Computed values

Compound	Space group	Theory	Mismatch between the filled Rh d states and copper's [eV]
ScRhB	P-62m	r2SCAN meta-GGA	0.30